{"compound": "NdRh2B2C", "space_group": "I4/mmm", "system": "neutral B-site vacancy, B-rich", "method": "r2SCAN", "E_f (unrelaxed) [eV]": 4.32, "change in the non-4f part of the net moment [μB]": 0.0}
{"compound": "Zn2Si2SbAs3", "space_group": "C2", "system": "P on Si's site", "method": "r2SCAN with HSE06 band edges", "number of unpaired electrons (q = +1)": 0.00, "number of unpaired electrons (q = 0)": 1, "number of unpaired electrons (q = -1)": 0.00}
{"compound": "Hf3ZrO8", "space_group": "P1", "system": "N on O's site, site 1a at 0.81 0.75 0.74", "method": "r2SCAN with HSE06 band edges", "zero-phonon energy for electron capture at a centre of charge 0 [eV]": 4.15, "Franck-Condon shift d_FC for capture of an electron by a center of charge 0 [eV]": 1.29, "⟨ħω⟩ (e⁻ capture, initial q = 0) [meV]": 54, "lower bound on the HR factor for electron capture at charge 0": 23.8, "configuration-coordinate crossing-point barrier for electron capture by the 0 charge state [eV]": 1.58, "peak emission energy E_em for electron capture at charge 0 (if radiative) [eV]": 2.86}
{"compound": "BiIn2GaS6", "space_group": "P21/m", "system": "Pb on the Bi site", "method": "HSE06", "transition level (3+/1+) above E_v [eV]": 0.59, "transition level (3+/1+) below E_c [eV]": 2.13, "transition level (1+/1-) above E_v [eV]": 0.60, "transition level (1+/1-) below E_c [eV]": 2.12}
{"compound": "Ba3SrMo4O16", "space_group": "P1", "system": "(011) surface, terminated by 2 O, with 2 O and BaSrMo2 beneath, from the bulk band edges", "method": "HSE06", "EA [eV]": 2.74}
{"compound": "double perovskite NaCa2IO6", "system": "(001) surface, Ca-terminated, with O beneath", "method": "r2SCAN", "filled surface-state position with respect to the VB maximum [eV]": 0.27, "depth of empty surface states below the conduction band minimum [eV]": 0.25, "direction-averaged surface stress (tensile positive) [N/m]": 0.1}
{"compound": "hexagonal BN", "system": "K interstitial migration, q = +1", "method": "HSE06", "barrier to migration along the (0 0 1) plane [eV]": 0.19}
{"compound": "Fe7Co", "space_group": "R-3m", "system": "(10-11) surface, Fe-terminated, with Fe, Fe and Co beneath and, on the other side, Fe-terminated, with Fe, Fe, Fe and Co beneath", "method": "r2SCAN", "mean specific surface energy [J m⁻²]": 2.71, "average isotropic surface stress (positive = tensile) [N/m]": 2.5}
{"compound": "AlN", "system": "Ge–S defect pair (Ge_Al–S_N)", "method": "HSE06", "remark": "shallow levels aren't counted", "q_max (most positive stable charge) [e]": 2, "lowest stable charge state [e]": -2}
{"compound": "CdGaON", "space_group": "Pca21", "system": "N-on-O antisite defect", "method": "r2SCAN with HSE06 band edges", "number of unpaired electrons (q = 0)": 1, "number of unpaired electrons (q = -1)": 0.00}
{"compound": "InAl3Sb4", "space_group": "P-43m", "system": "(110) surface, InAlSb2-terminated, with Al2Sb2 beneath, from the bulk band edges", "method": "HSE06", "EA [eV]": 3.60}
{"compound": "MoSi", "space_group": "P4/nmm", "system": "(100) surface, MoSi-terminated, with MoSi beneath", "method": "r2SCAN", "surface energy σ [J m⁻²]": 2.90}
{"compound": "Ca2Hf7O16", "space_group": "R-3", "system": "O interstitial, defect formation energy minimized over growth conditions", "method": "r2SCAN with HSE06 band edges", "formation energy ΔE_f with the Fermi level at the center of the bandgap [eV]": -0.32}
{"compound": "BaTe2F10", "space_group": "C2/c", "method": "HSE06", "calculated band gap of the monolayer [eV]": 6.99}
{"compound": "WMoSe4", "space_group": "P-6m2", "system": "single Mo ↔ W site swap, charge: 0", "method": "r2SCAN+rVV10", "defect formation energy E_form of a closely spaced antisite pair [eV]": -0.03}
{"compound": "CaAlSiO4F", "space_group": "C2/c", "system": "Co on the Al site, defect formation energy minimized over growth conditions", "method": "r2SCAN with HSE06 band edges", "remark": "further charges may be stable", "energy of formation for net charge +1 with the electron chemical potential at the VBM [eV]": 0.17, "energy of formation for net charge 0 with the electron chemical potential at the VBM [eV]": 1.27, "energy of formation for net charge -1 with the electron chemical potential at the VBM [eV]": 4.26, "energy of formation for net charge -2 with the electron chemical potential at the VBM [eV]": 10.61}
{"compound": "Bi2FeO6", "space_group": "P42/mnm", "system": "(001) surface, terminated by half a layer of FeO2, with BiO2 beneath", "method": "r2SCAN", "vertical relaxation of surface iron (negative towards the centre of the slab) [Å]": -0.26}
{"compound": "Y2RuPt", "space_group": "P4/mmm", "system": "(102) surface, Y2RuPt-terminated, with Y2RuPt beneath", "method": "r2SCAN", "direction-averaged surface stress (tensile positive) [N/m]": 2.2}
{"compound": "C10H15CaNO9P2", "space_group": "P-1", "system": "(001) surface, ending in H over O", "method": "r2SCAN+rVV10", "surface energy σ [J m⁻²]": 0.40}
{"compound": "YCrSeO6", "space_group": "P-31c", "system": "(0001) surface, terminated by half a layer of CrSe, with 3 O beneath, from the bulk band edges", "method": "r2SCAN+U", "EA [eV]": 2.87}
{"compound": "m-HfO2", "system": "Mg on the Hf site", "method": "r2SCAN", "transition level (0/2-) above E_v [eV]": 0.48}
{"compound": "olivine-type Tm2ZnS4", "system": "(100) surface, Tm-terminated, with 2 S beneath", "method": "r2SCAN", "remark": "4f levels left out", "filled surface-state position with respect to the VB maximum [eV]": 0.35, "direction-averaged surface stress (tensile positive) [N/m]": -2.6}
{"compound": "1T-PtS2", "space_group": "P-3m1", "system": "(0001) surface, ending in S over Pt, from the bulk band edges", "method": "HSE06", "EA [eV]": 4.78}
{"compound": "La2Mn2O3Se2", "space_group": "I4/mmm", "system": "(001) surface, terminated by half a layer of Se, with La beneath, from the bulk band edges", "method": "r2SCAN", "EA [eV]": 3.91}
{"compound": "Ba2GdCl7", "space_group": "P21/c", "system": "(001) surface, Cl-terminated, with Ba, Cl and Cl beneath", "method": "r2SCAN+rVV10", "filled surface-state position with respect to the VB maximum [eV]": 0.34, "direction-averaged surface stress (tensile positive) [N/m]": 0.5}
{"compound": "As2S1.125Se1.875", "space_group": "P21/c", "system": "random alloy", "method": "r2SCAN+rVV10", "⟨d_NN(As–S)⟩ [Å]": 2.28, "⟨d_NN(As–Se)⟩ [Å]": 2.42}
{"compound": "LaPd2As2", "space_group": "I4/mmm", "system": "(101) surface, ending in La over Pd", "method": "r2SCAN", "electron work function [eV]": 3.03}
{"compound": "ZrFe4Al8", "space_group": "I4/mmm", "system": "(101) surface, Al-terminated, with Fe2Al2 beneath", "method": "r2SCAN", "electron work function [eV]": 4.25}
{"compound": "PrMoO4Br", "space_group": "P-1", "system": "(010) surface, O-terminated, with Br beneath, from the bulk band edges", "method": "r2SCAN", "remark": "4f levels left out", "E_vac − E_VBM [eV]": 7.32}
{"compound": "Ag2CdSiTe2Se2", "space_group": "C2", "system": "Se vacancy", "method": "r2SCAN+rVV10 with HSE06 band edges", "ZPL (h⁺ capture at q = -1) [eV]": 1.09, "lattice relaxation energy for hole capture by the -1 charge state [eV]": 0.22, "⟨ħω⟩ (h⁺ capture, initial q = -1) [meV]": 17, "classical barrier ΔE_b for non-radiative hole capture in the -1 charge state [eV]": 0.89, "PL peak position for radiative hole capture by the -1 charge state [eV]": 0.88, "luminescence band width at room temperature for capture of a hole by the defect with charge -1 [eV]": 0.25}
{"compound": "Cu2ZnGeTeS3", "space_group": "Cm", "system": "(010) surface, S-terminated, with Cu beneath, from the bulk band edges", "method": "HSE06", "EA [eV]": 4.68}
{"compound": "MnPdSi", "space_group": "P-62m", "system": "(20-21) surface, MnSi-terminated, with MnPd2Si beneath", "method": "r2SCAN", "electron work function [eV]": 4.61}